{"formula": "CdIn2GeO6", "sg": "R3", "case": "neutral H interstitial, 40-atom cell, from the pure elements", "xc": "PET-OMat-S (machine-learned potential)", "defect formation enthalpy ΔH_f [eV]": 0.2}
{"formula": "TiVCoAl", "sg": "F-43m", "case": "(110) surface, 4.2 Å film", "xc": "r2SCAN+rVV10", "magnetization M [μB/atom]": 1.0}
{"formula": "MgCdS2", "sg": "Pmmn", "case": "(010) surface, 10.6 Å film", "xc": "WC", "ionization potential [eV]": 5.3}
{"formula": "LiNbFeSn", "sg": "F4̄3m, No. 216", "xc": "HSE06", "calculated width of the largest electronic gap close to E_F [eV]": 1.197, "calculated gap between the highest occupied and lowest unoccupied levels [eV]": 1.197}
{"formula": "TaPd7", "sg": "C2/m", "case": "Ag substituting for Pd (next to 8 Pd and 4 Ta), 1 in 28", "xc": "r2SCAN", "unit cell dimension a [Å]": 5.615, "lattice parameter b [Å]": 5.614, "c lattice constant [Å]": 8.194, "doped-site bond distance d_avg, averaged over the 12 nearest neighbours [Å]": 2.766, "relative variation of the volume per atom [%]": 0.499}
{"formula": "LaPtCu₄", "sg": "F4̄3m, No. 216", "case": "neutral vacancy on the La sublattice, simulation box of 24 atoms", "xc": "r2SCAN+SOC", "density of states N(E) averaged over approximately E_F ± 0.4 eV [states/eV per atom]": 0.397}
{"formula": "CoPtNi₂", "sg": "I4/mmm, No. 139", "case": "(100) face, 5.4-Å-thick slab", "xc": "r2SCAN", "magnetization M [μB/atom]": 1.0}
{"formula": "GeO", "sg": "Imm2, No. 44", "case": "2D sheet, number of layers: 2", "xc": "rVV10", "ionization potential [eV]": 5.7}
{"formula": "Ir3ZnGa2", "sg": "P4/mmm", "case": "(110) surface, 6.4 Å film", "xc": "HSE06", "density of states N(E) averaged over approximately E_F ± 0.2 eV [states/eV per atom]": 0.387}
{"formula": "TaFeTe₂", "sg": "P3m1, No. 156", "case": "2D sheet, number of layers: 1", "xc": "r2SCAN+D3(BJ)", "remark": "doubtful", "work function Φ [eV]": 4.3}
{"formula": "Sr₆AsPSb₂", "sg": "Pmm2, No. 25", "xc": "PBEsol+D3", "E_form [eV per atom]": -1.2}
{"formula": "NbW₂MoS₈", "sg": "P1, No. 1", "case": "substitutional Bi on the W site (site 1 of 2), site fraction 1/6", "xc": "GFN1-xTB (tight binding)", "density of states N(E) averaged over approximately E_F ± 0.4 eV [states/eV per atom]": 0.287}
{"formula": "MnVSn₂Se₈", "sg": "P1̄, No. 2", "xc": "rev-vdW-DF2", "remark": "not the ground state", "magnetization M [μB/atom]": 0.3}
{"formula": "Ga₂Ti₂O₇", "sg": "P2₁/c, No. 14", "xc": "HSE06", "calculated width of the largest electronic gap close to E_F [eV]": 4.997, "calculated gap between the highest occupied and lowest unoccupied levels [eV]": 4.997}
{"formula": "Au4AgCu2Sn5", "sg": "P3m1", "case": "neutral Cu vacancy (next to 3 Ag, 2 Au and 3 Sn), 36-atom cell", "xc": "r2SCAN", "density of states N(E) averaged over approximately E_F ± 0.4 eV [states/eV per atom]": 0.376}
{"formula": "CuInCl4", "sg": "I-4", "xc": "r2SCAN", "remark": "doubtful: two programs disagree under PBEsol", "unit cell dimension a [Å]": 5.428}
{"formula": "Rb₂MnBr₄", "sg": "I4/mmm, No. 139", "case": "substitutional S on the Br site (next to 1 Mn), site fraction 1/16", "xc": "SOGGA11", "total spin moment m_s of the cell [Bohr magnetons]": 1, "maximum site-projected spin moment [Bohr magnetons]": 4.418}
{"formula": "Mo₂WPt₆Cu₃", "sg": "Cmmm, No. 65", "xc": "PBEsol", "mean atomic volume [A^3/atom]": 14}
{"formula": "pyrite LiO₂", "case": "(001) face, 7.2-Å-thick slab", "xc": "r2SCAN-L", "work function Φ [eV]": 5.5}
{"formula": "YPd₂Au₈", "case": "film, in (100) orientation,, approximately 7 Å thick, indexed in the ordered unit cell, with Ag on the outermost Au sites", "xc": "HSE06", "calculated band-gap energy [eV]": 0.0}
{"formula": "Y3Au4Ga2", "sg": "C2/m", "case": "(010) surface, 9.0 Å film", "xc": "LDA", "density of states N(E) averaged over approximately E_F ± 0.2 eV [states/eV per atom]": 0.648}
{"formula": "Pb₃Sn₂Se₄Te", "sg": "Cm, No. 8", "case": "neutral Pb antisite on the Sn site (next to 6 Se), vs. pure elements, 30 atoms/cell", "xc": "PBEsol+SOC", "remark": "doubtful: it includes the strain energy of another functional's geometry", "defect formation enthalpy ΔH_f [eV]": -0.1}
{"formula": "AuIn₂Sn₂Sb", "sg": "R3̄m, No. 166", "case": "(112̄0) face, 10.7-Å-thick slab", "xc": "TM", "remark": "doubtful", "density of states N(E) averaged over approximately E_F ± 0.2 eV [states/eV per atom]": 0.533}
{"formula": "ZrCo₄P₂", "sg": "P4₂/mnm, No. 136", "xc": "BEEF-vdW", "calculated band-gap energy [eV]": 0.0}